First-principles data

formula & symmetry & system & theory & remark & result \\
\hline
NiAl2O4 & Imma & start: r²SCAN & spin-polarised G0W0@r2SCAN (with r2SCAN+U's spin-orbit coupling added) & - & band gap by G0W0 from r2SCAN with spin-orbit coupling 4.10 eV; splitting of the conduction edge between the spins by G0W0 from r2SCAN with spin-orbit coupling 0.00 eV; margin from the conduction edge up to the lowest empty d level by G0W0 from r2SCAN with spin-orbit coupling 0.00 eV \\
rhombohedral GeInSe & R$\bar{3}$m & - & HSE06 hybrid DFT & - & theoretical least direct gap 0.69 eV; theoretical band gap with spin-orbit coupling 0.66 eV \\
Sn5Ge & P42/n & - & r2SCAN meta-GGA & - & formation energy 0.06 eV/atom \\
orthorhombic scandium titanium tantalum silicide (Sc$_{2}$TiTa$_{2}$Si$_{4}$) & Pnma & - & r2SCAN meta-GGA & - & density 6.84 g/cm³; energy above competing phases 19 meV/atom; cohesive energy 6.08 eV/atom; states at Fermi level 0.48 per eV per atom \\
Zr3Ru2Pb2 & I4/mmm & - & r2SCAN meta-GGA & - & volume 21.7 Å³/atom \\
triclinic thallium tantalum fluoride (TlTaF$_{8}$) & P$\bar{1}$ & - & r2SCAN+rVV10 & - & shear modulus 14 GPa; Young's modulus 35 GPa \\
trigonal Cl$_{16}$H$_{2}$Mg$_{9}$O$_{2}$S$_{24}$W$_{12}$ & P3 & substitutional N on the S site (N$_{S}$) & r2SCAN+rVV10, against HSE06's band edges & - & defect's acceptor level, above the valence-band top 0.77 eV; defect's deepest level, from the nearer band edge 0.77 eV; peak of the defect's emission 1.59 eV; defect's classical barrier to capture 8.61 eV \\
hexagonal Pt-Zr-Al compound Pt$_{2}$ZrAl & P6$_{3}$/mmc & - & DFT (PBEsol) & - & magnetic moment 0.00 μB/atom \\
LiBe2BO4 & Pmn21 & (010) surface & r2SCAN meta-GGA & - & surface energy 1.02 J/m2 \\
Ho$_{2}$O$_{7}$V$_{2}$ pyrochlore & - & - & HSE06 hybrid DFT & 4f levels left out & theoretical band gap 2.02 eV \\
orthorhombic beryllium palladium iodide (BePdI$_{4}$) & Ibam & (110) facet & r2SCAN meta-GGA & - & surface energy 0.02 J/m2 \\
Ba2PbO2(SO4) & Cmc21 & - & r2SCAN meta-GGA & - & volume 19.4 Å³/atom \\